Computed values

Q: What does r2SCAN give for a Se interstitial defect (Seᵢ) in rock-salt InAs (remark: with one As atom pushed out of its site, with the framework broken)?
A: The E_bind (single Se interstitial) is 0.43 eV.

Task: estimate the r2SCAN+rVV10 result for a Se interstitial defect (Seᵢ) in Hg₃BeTe₄ (space group P-43m).
Answer: E_bind (single Se interstitial) -0.76 eV, V(host + one Se atom) − V(host) 23.3 Å^3 and Δμ_tot of the cell upon incorporation of a single Se atom 0.00 μB

Task: estimate the r2SCAN result for a Se interstitial defect (Seᵢ) in TiSiO₄ (space group F-43m).
Answer: E_bind (single Se interstitial) -1.94 eV, V(host + one Se atom) − V(host) -52.6 Å^3 and Δμ_tot of the cell upon incorporation of a single Se atom 0.00 μB

Task: estimate the r2SCAN result for interstitial Se in AlZr4N3 (space group P63/mmc) (remark: with the framework broken).
Answer: E_bind (single Se interstitial) -0.48 eV